We ran r²SCAN+D3(BJ) on V5Pd (1 0 0) (space group C2/m) (13.3 Å thick film) and found that its density of states N(E) averaged over approximately EF ± 0.2 eV is 0.927 states/eV per atom. When YSc2ZrSb2 (1 0 0) (space group I4mm) (4.2 Å thick film) is calculated with SCAN+rVV10, the density of states N(E) averaged over approximately EF ± 0.2 eV is 1.651 states/eV per atom. We ran HSE06 on the (001) surface of Sc5Co2 (space group C2/c) (9.5 Å film) and found that its density of states N(E) averaged over approximately EF ± 0.2 eV is 0.638 states/eV per atom. When a (110) film of MgZrAg (about 12 Å thick (on the ordered crystal's own axes), with Zn for the outermost Ag) is calculated with r2SCAN, the density of states N(E) averaged over approximately EF ± 0.2 eV is 0.604 states/eV per atom. When ordered Ta0.5Nb0.5Mo (space group Cmm2) is calculated with PBEsol, the density of states N(E) averaged over approximately EF ± 0.2 eV is 0.672 states/eV per atom, the Fermi-surface average of vF is 5.979 10⁵ m/s, the VRH shear modulus G is 86.42 GPa, the E_Hill is 230.9 GPa, the isotropic Poisson ratio (VRH) is 0.336 and the polycrystalline longitudinal elastic wave velocity vl is 5.439 km s⁻¹. We ran HSE06 on a (110) film of MnRhTe (thickness t ≈ 11 Å (ordered-cell indices)) and found that its density of states N(E) averaged over approximately EF ± 0.2 eV is 0.357 states/eV per atom, its spin polarization ratio near the Fermi energy is 56.97 % and its largest on-site spin moment is 4.365 μB. When a (11-20) film of Fe3CoNi (about 7 Å thick, with Ru for the outermost Fe) is calculated with WC, the density of states N(E) averaged over approximately EF ± 0.2 eV is 1.518 states/eV per atom, the spin polarization ratio near the Fermi energy is -9.08 % and the largest on-site spin moment is 2.395 μB. When La3Co2Si2N3 (1 0 0) (space group I4/mmm) (7.5 Å thick film) is calculated with HSE06, the density of states N(E) averaged over approximately EF ± 0.2 eV is 0.222 states/eV per atom. When a (10-10) film of MgLaCu2 (thickness of about 8 Å, with substitution of the outermost Cu by Co) is calculated with PBEsol, the density of states N(E) averaged over approximately EF ± 0.2 eV is 0.813 states/eV per atom, the spin polarization ratio near the Fermi energy is -27.24 % and the largest on-site spin moment is 0.907 μB. We ran r2SCAN on ordered Hf0.5Zr1.5S3 (0 1 0) (space group C2/m) (10.7 Å thick film) and found that its density of states N(E) averaged over approximately EF ± 0.2 eV is 0.484 states/eV per atom. We ran rMS-RPBEl on a sheet of Ta2Se (space group P4/nmm) (3 layers) and found that its density of states N(E) averaged over approximately EF ± 0.2 eV is 0.649 states/eV per atom. We ran optPBE-vdW on the (001) surface of NpAs (space group Fm-3m) (14.3 Å film) (remark: doubtful: the cell isn't fully relaxed) and found that its density of states N(E) averaged over approximately EF ± 0.2 eV is 2.695 states/eV per atom, its spin polarization ratio near the Fermi energy is 93.38 % and its largest on-site spin moment is 3.770 μB. When a (010) film of RhCu5 (about 7 Å thick, with Ag for the outermost Cu) is calculated with HSE12s, the density of states N(E) averaged over approximately EF ± 0.2 eV is 0.303 states/eV per atom. When the (101) surface of Zr4AuAs (space group P4/mcc) (8.4 Å film) is calculated with LDA, the density of states N(E) averaged over approximately EF ± 0.2 eV is 1.075 states/eV per atom. We ran PBEsol on Mg4ScSe5 (0 0 1) (space group I4/mmm) (13.7 Å thick film) and found that its density of states N(E) averaged over approximately EF ± 0.2 eV is 0.273 states/eV per atom. We ran HSE06 on MgNbCo2 (1 1 0) (space group Fm-3m) (8.4 Å thick film) and found that its density of states N(E) averaged over approximately EF ± 0.2 eV is 0.464 states/eV per atom, its spin polarization ratio near the Fermi energy is 2.69 % and its largest on-site spin moment is 1.698 μB.